Computed values

Ta$_2$TiWCo$_8$ [P-4m2], P = 8 GPa by LDA → electronic density of states near the Fermi level (within about 0.4 eV) 1.540 states/eV per atom, maximum atom-resolved spin moment 0.000 μ_B
SrTlO$_6$Br [P312], same cell size and shape as SrTlO$_6$I by r2SCAN → m$_e$* 0.46 m_0
Ru6Al4SiGe [C2/m] by TPSS → volume per atom 13.2 Å³ per atom
ZnO$_2$ (zinc peroxide) [Pa-3], +3% [110] uniaxial strain by BLYP → reflectivity R(λ = 589 nm) 13.20 %, RI at 589 nm 2.141, absorption index k at 589 nm 0.000, RI at 193 nm 2.155, absorption index k at 193 nm 0.556
Ni4AuIn [C2/m] by MACE-MPA-0 (machine-learned potential) → arithmetic mean of the Voigt and Reuss shear moduli 45.78 GPa, Hill-averaged Young's modulus 123.6 GPa, VRH Poisson's ratio 0.350, longitudinal wave velocity of the polycrystalline aggregate 4.218 km s⁻¹, aggregate shear-wave velocity V$_S$ 2.028 km s⁻¹, Θ$_D$ (elastic) 284.5 K
BaAs [P-6m2] by AK13 → hole effective mass m$_h$* harmonically averaged over directions 0.821 m_0
C16H16N2S4 [P-1] by DD-RSH-CAM → computed electronic band gap 4.31 eV
CoCu [Pm-3m] by MEAM (force field) → arithmetic mean of the Voigt and Reuss shear moduli 42.04 GPa, Hill-averaged Young's modulus 115.7 GPa, ΔE relative to Amm2 191.6 meV atom⁻¹, VRH Poisson's ratio 0.376
dhcp aluminum, (0001)-plane biaxial strain: +2.25% by EAM (force field) → strain energy per atom 6.177 meV atom⁻¹, average in-plane stress (tensile positive) 2.661 GPa
FrLiHgS$_2$ [I-4m2] by PBEsol → absorption index k at 193 nm 1.697
RhCd$_3$Cu$_4$ [I4/mmm] by PBEsol → lowest q = 0 optical phonon frequency ν$_{opt}$ (minus sign if imaginary) 76.28 cm⁻¹
PtPd$_5$ [C2/m] by LDA (VWN) → electronic density of states near the Fermi level (within about 0.2 eV) 2.121 states/eV per atom